Calculated properties

Formula  Space group  Case  Theory  Electronic density of states near the Fermi level (within about 0.4 eV) [states/eV per atom]  Spin polarization near E_F [%]  Total magnetization of the cell [μ_B]  Maximum spin magnetic moment on a single atom [μ_B]
CuMn₂Ge₂  P2/c  Ga-on-Ge substitution (6-fold site), site fraction 1/12  BEEF-vdW  0.556  -6.99  21.01  2.015